Simulation summary

reaction NiCp2* + H* → Ni(Cp)* + CpH* on Al-terminated Ni2Al3(10-11)
functional: harmonic transition-state theory on optB88-vdW//rev-vdW-DF2
remark: the same calculation in rev-vdW-DF2 missed its lab check on barriers; the path may rise further; only an estimate, as no saddle converged
common logarithm of the rate constant of the forward reaction in s⁻¹ per site, at 200 °C and unit coverages: -6.0
common logarithm of the rate constant of the forward reaction in s⁻¹ per site, at 300 °C and unit coverages: -2.6
common logarithm of the rate constant of the forward reaction in s⁻¹ per site, at 400 °C and unit coverages: -0.2
log₁₀(k_−1/s⁻¹), reverse step, per site with θ = 1 for each reacting adsorbate, T = 300 °C: -27.1

short-circuited metal/ferroelectric/metal stack of wurtzite Al0.67Sc0.33N (0001) on Mo(110), topped by W(110), 8 cation planes thick, ordered alloy with zigzag chains of the rarer cation, bcc Mo and bcc W strained to fit the film, abrupt single-domain model, polarized away from the top interface, at the interface that the polarization points toward
functional: r²SCAN+rVV10
remark: not checked against measurements
d_int (last cation plane of the film to first plane of the electrode): 2.58 Å
rumpling of the electrode's first atomic plane: 0.38 Å
net charge of the nearer electrode half by Bader partitioning, normalised to interface area: -3.28 e/nm²
average net charge on the film's outermost nitrogen atoms from Bader analysis: -2.21 e
max. height of film N above the film's terminating cation layer: -0.34 Å

amorphous In-Ga oxide (In:Ga = 1:1), O atom (neighbours Ga at 1.89 Å (which has 5 O), In at 2.16 Å (6 O), In at 2.20 Å (6 O), In at 2.37 Å (5 O)), defect-free, quenched sample 8, 1 eV broadening, energy scale calibrated to ZnO's measured peak
functional: r²SCAN with a full core hole
remark: such values missed their lab check; a learned potential made the glass
rising-edge energy at 0.25 Mb in the O K-edge absorption spectrum: 532.27 eV
intensity-weighted mean energy of the O K-edge absorption (528–548 eV): 538.36 eV
O K-edge XANES peak energy (peak 1 of 2): 533.8 eV
photon energy of O K-edge absorption peak 2 of 2: 540.0 eV

uncovered, distorted (100) face of TaN in its cubic phase, surface N atom (bonded to 5 Ta, and to Si of the adsorbate; 0.6 Å below the adsorbate-free surface's top heavy atom) beside intact adsorbed SiH2(NEt2)2, surface coverage 0.65 nm⁻²
functional: r²SCAN on r²SCAN+rVV10 geometries
remark: the thin slab distorts; the surface is metastable, as it has a lower form
N Bader charge (ground state): -2.01 e
Bader charge on N in the core-hole state, including the charge of the hole: -1.60 e